First-principles data

PBEsol run on orthorhombic NiSi (nickel monosilicide) in Pnma, random substitution of nickel by vanadium, defect concentration 6% on the Ni sublattice, 3.1 per 100 sites overall, FM starting configuration finished: mean absolute local magnetic moment = 0.00 Bohr magnetons, maximum absolute atomic magnetic moment = 0.03 Bohr magnetons
r²SCAN on PBEsol geometries run on tetragonal MoSi2 (moly disilicide) in I4/mmm, disorder due to antisite defects, Bragg–Williams order parameter 0.50, with 1 for perfect order and 0 for complete disorder, initialized ferromagnetically (remark: the lattice partly rebuilt itself on relaxing; a cell changed shape, which a film might not allow; this functional tends to overestimate metals' moments; relaxed without spin) finished: mean absolute local magnetic moment = 0.00 Bohr magnetons, maximum absolute atomic magnetic moment = 0.00 Bohr magnetons
PBEsol run on orthorhombic TiSi (titanium monosilicide) in Pnma, disorder due to antisite defects, Bragg–Williams order parameter 0.50, with 1 for perfect order and 0 for complete disorder, initialized ferromagnetically (remark: the lattice partly rebuilt itself on relaxing; a cell changed shape, which a film might not allow; relaxed without spin) finished: mean absolute local magnetic moment = 0.00 Bohr magnetons, maximum absolute atomic magnetic moment = 0.00 Bohr magnetons
LDA on PBEsol geometries run on Ni2Si in Pnma, randomly placed Si vacancies, 12.0 per 100 lattice sites, or 36% of the Si sites, begun with parallel moments (remark: the lattice partly rebuilt itself on relaxing; not fully relaxed) finished: mean absolute local magnetic moment = 0.00 Bohr magnetons, maximum absolute atomic magnetic moment = 0.01 Bohr magnetons